Computed values

| compound | case | method | remark | result |
|---|---|---|---|---|
| OH-terminated amorphous SiO$_{2}$ (4.1 OH nm⁻²) | reaction O-H* + MoO2Cl2 → O-MoO2Cl* + HCl at a full inhibitor layer of trimethoxy(propyl)silane (bound by Si(nPr)(OMe)3 + H* → SiC5H13O2* + CH4O; 2.8 per nm²), less one molecule per cell,, 1.45 nm² supercell, gas pressure 10 Pa | transition-state theory on HSE06-D3(BJ)//r²SCAN+rVV10 | not checked against measurements; one patch of a glass that a learned potential made; the slab has a lower form; with estimated vibrations | base-10 logarithm of the per-site net rate in s⁻¹ at 250 °C, assuming no competing reactions -0.3; base-10 logarithm of the per-site net rate in s⁻¹ at 400 °C, assuming no competing reactions -0.4; base-10 logarithm of the per-site net rate in s⁻¹ at 550 °C, assuming no competing reactions -0.3 |
| bare Cu(111) | reaction Hf(NMe2)4 → C8H23HfN4* + H* (by C-H scission; Hf(NMe2)4 = tetrakis(dimethylamido)hafnium) at a full inhibitor layer of butyl(dimethylamino)dimethylsilane (bound by SiMe2(nBu)(NMe2) → SiC8H20N* + ½ H2; 1.3 per nm²), less one molecule per cell,, 1.48 nm² cell, gas at 10 Pa | transition-state theory on r²SCAN+rVV10 | not checked against measurements; assumes that the H is carried off; no path to this product was searched; with estimated vibrations | base-10 logarithm of the per-site net rate in s⁻¹ at 150 °C, assuming no competing reactions -0.3; base-10 logarithm of the per-site net rate in s⁻¹ at 250 °C, assuming no competing reactions -1.3; base-10 logarithm of the per-site net rate in s⁻¹ at 350 °C, assuming no competing reactions -1.9 |
| OH-terminated amorphous HfO$_{2}$ (6.7 OH nm⁻²) | reaction [C6H5N]H* + Hf(NEtMe)4 → [C6H5N]Hf(NEtMe)3* + HNEtMe (Hf(NEtMe)4 = tetrakis(ethylmethylamido)hafnium) at a full inhibitor layer of aniline (bound by aniline + OH* → C6H6N* + H2O; 4.2 per nm²), 1.19 nm² supercell, gas pressure 10 Pa | transition-state theory on r²SCAN+rVV10 | not checked against measurements; a higher saddle may lie on the way; an unconfirmed saddle; crowded by its periodic images; one patch of a glass that a learned potential made; with estimated vibrations | base-10 logarithm of the per-site net rate in s⁻¹ at 150 °C, assuming no competing reactions -25.5; base-10 logarithm of the per-site net rate in s⁻¹ at 250 °C, assuming no competing reactions -22.0; base-10 logarithm of the per-site net rate in s⁻¹ at 350 °C, assuming no competing reactions -19.5 |
| a-Si$_{3}$N$_{4}$ with 4.3 NH$_{2}$/nm² and 4.3 NH/nm² | reaction [C5H7O2]* + Hf(OtBu)4 → OtBu* + [C5H7O2]Hf(OtBu)3 (Hf(OtBu)4 = tetrakis(tert-butoxo)hafnium) at a full inhibitor layer of acetylacetone (enol) (bound by Hacac + NH2* → C5H7O2* + NH3; 3.4 per nm²), 1.16 nm² supercell, gas pressure 10 Pa | transition-state theory on r²SCAN+rVV10 | not checked against measurements; crowded by its periodic images; from a constrained structure, not a true saddle; its edge-sharing tetrahedra may be unusually reactive; one patch of a glass that a learned potential made; the final products' energy is unknown; the slab has a lower form; with estimated vibrations | base-10 logarithm of the per-site net rate in s⁻¹ at 150 °C, assuming no competing reactions -79.8; base-10 logarithm of the per-site net rate in s⁻¹ at 250 °C, assuming no competing reactions -65.9; base-10 logarithm of the per-site net rate in s⁻¹ at 350 °C, assuming no competing reactions -56.4 |
| bare ruthenium(0001) | reaction [C2H3O2]* + Ru(C6H6)(chd) → [C2H3O2]Ru(C6H6)* + chd (Ru(C6H6)(chd) = (benzene)(1,3-cyclohexadiene)ruthenium) at a full inhibitor layer of acetic acid (bound by AcOH → C2H3O2* + ½ H2; 7.6 per nm²), less one molecule per cell,, 1.57 nm² supercell, gas pressure 10 Pa | transition-state theory on r²SCAN+rVV10 | not checked against measurements; from a constrained structure, not a true saddle; with estimated vibrations | base-10 logarithm of the per-site net rate in s⁻¹ at 150 °C, assuming no competing reactions -27.9; base-10 logarithm of the per-site net rate in s⁻¹ at 250 °C, assuming no competing reactions -22.4; base-10 logarithm of the per-site net rate in s⁻¹ at 350 °C, assuming no competing reactions -18.8 |
| bare molybdenum(110) | reaction HfCl4 → HfCl3* + Cl* at a full inhibitor layer of pyridine (bound by pyridine → C5H4N* + ½ H2; 4.6 per nm²), less one molecule per cell,, 1.54 nm² supercell, gas pressure 10 Pa | transition-state theory on rev-vdW-DF2//r²SCAN+rVV10 | not checked against measurements; an unconfirmed saddle; the inhibitors move aside, over an unknown barrier; the product can fall back, so it assumes a further step that takes 1 s; with estimated vibrations | base-10 logarithm of the per-site net rate in s⁻¹ at 150 °C, assuming no competing reactions -4.9; base-10 logarithm of the per-site net rate in s⁻¹ at 250 °C, assuming no competing reactions -6.3; base-10 logarithm of the per-site net rate in s⁻¹ at 350 °C, assuming no competing reactions -7.4 |
| bare tungsten(110) | reaction [C5H7O2]* + AlMe2(OiPr) → Me* + [C5H7O2]AlMe(OiPr)* (AlMe2(OiPr) = isopropoxodimethylaluminium) at a full inhibitor layer of acetylacetone (enol) (bound by Hacac → C5H7O2* + ½ H2; 2.7 per nm²), 1.48 nm² supercell, gas pressure 10 Pa | transition-state theory on optB88-vdW//r²SCAN+rVV10 | not checked against measurements; from a constrained structure, not a true saddle; the product can fall back, so it assumes a further step that takes 1 s; with estimated vibrations | base-10 logarithm of the per-site net rate in s⁻¹ at 150 °C, assuming no competing reactions -10.5; base-10 logarithm of the per-site net rate in s⁻¹ at 250 °C, assuming no competing reactions -11.5; base-10 logarithm of the per-site net rate in s⁻¹ at 350 °C, assuming no competing reactions -12.2 |
| a-Si$_{2}$N$_{2}$O with NH$_{2}$, OH and NH surface densities of 1.7, 3.4 and 3.4 nm⁻² | reaction O-H* + SnCl4 → O-SnCl3* + HCl, 1.18 nm² supercell, gas pressure 10 Pa | transition-state theory on r²SCAN+rVV10 | this method missed its lab check on sticking probabilities; its edge-sharing tetrahedra may be unusually reactive; one patch of a glass that a learned potential made; the slab has a lower form; with estimated vibrations | base-10 logarithm of the per-site net rate in s⁻¹ at 150 °C, assuming no competing reactions 2.1; base-10 logarithm of the per-site net rate in s⁻¹ at 250 °C, assuming no competing reactions 2.1; base-10 logarithm of the per-site net rate in s⁻¹ at 350 °C, assuming no competing reactions 1.4; base-10 logarithm of the per-site net rate in s⁻¹ at 450 °C, assuming no competing reactions 1.0 |
| Si(100)-2×1:H, with a single H on every dimer atom | reaction Si-H* + MoCl5 → Si-Cl* + MoHCl4 at a full inhibitor layer of butylphosphonic acid (bound by BuPO3H2 + H* → PC4H10O3* + H2; 5.1 per nm²), 1.18 nm² supercell, gas pressure 10 Pa | transition-state theory on HSE06-D3(BJ)//r²SCAN+rVV10 | not checked against measurements; a surface atom is drawn up, over an unknown barrier; from a constrained structure, not a true saddle; its electronic state is in doubt; other bonds change too; the final products' energy is unknown; with estimated vibrations | base-10 logarithm of the per-site net rate in s⁻¹ at 250 °C, assuming no competing reactions -21.6; base-10 logarithm of the per-site net rate in s⁻¹ at 400 °C, assuming no competing reactions -16.9; base-10 logarithm of the per-site net rate in s⁻¹ at 550 °C, assuming no competing reactions -13.9 |
| OH-terminated amorphous TiO$_{2}$ (4.1 OH nm⁻²) | reaction O-H* + MoCl5 → O-MoCl4* + HCl at a full inhibitor layer of trimethoxy(propyl)silane (bound by Si(nPr)(OMe)3 + H* → SiC5H13O2* + CH4O; 2.0 per nm²), 1.46 nm² supercell, gas pressure 10 Pa | transition-state theory on r²SCAN+rVV10 | not checked against measurements; from a constrained structure, not a true saddle; one patch of a glass that a learned potential made; the separated products may be too high; with estimated vibrations | base-10 logarithm of the per-site net rate in s⁻¹ at 250 °C, assuming no competing reactions -3.3; base-10 logarithm of the per-site net rate in s⁻¹ at 400 °C, assuming no competing reactions -2.9; base-10 logarithm of the per-site net rate in s⁻¹ at 550 °C, assuming no competing reactions -2.6 |
| Cu2O(100) with 5.6 bridging OH per nm² (a model of copper's native oxide) | reaction O-H* + Ru(EtCp)2 → O-Ru(EtCp)* + EtCpH (Ru(EtCp)2 = bis(ethylcyclopentadienyl)ruthenium), 1.43 nm² cell, gas at 10 Pa | transition-state theory on optB88-vdW//r²SCAN+rVV10 | r2SCAN+rVV10 missed its lab check on sticking probabilities; with estimated vibrations | base-10 logarithm of the per-site net rate in s⁻¹ at 150 °C, assuming no competing reactions -13.8; base-10 logarithm of the per-site net rate in s⁻¹ at 250 °C, assuming no competing reactions -10.9; base-10 logarithm of the per-site net rate in s⁻¹ at 350 °C, assuming no competing reactions -9.0; base-10 logarithm of the per-site net rate in s⁻¹ at 450 °C, assuming no competing reactions -7.6 |
| OH-terminated amorphous Al$_{2}$O$_{3}$ (7.2 OH nm⁻²) | reaction O-H* + Hf(NMe2)4 → O-Hf(NMe2)3* + HNMe2 (Hf(NMe2)4 = tetrakis(dimethylamido)hafnium) at a full inhibitor layer of aniline (bound by aniline + OH* → C6H6N* + H2O; 4.5 per nm²), less one molecule per cell,, 1.11 nm² supercell, gas pressure 10 Pa | transition-state theory on optB88-vdW//r²SCAN+rVV10 | not checked against measurements; from a constrained structure, not a true saddle; one patch of a glass that a learned potential made; the final products' energy is unknown; the slab has a lower form; with estimated vibrations | base-10 logarithm of the per-site net rate in s⁻¹ at 150 °C, assuming no competing reactions -50.9; base-10 logarithm of the per-site net rate in s⁻¹ at 250 °C, assuming no competing reactions -42.4; base-10 logarithm of the per-site net rate in s⁻¹ at 350 °C, assuming no competing reactions -36.6 |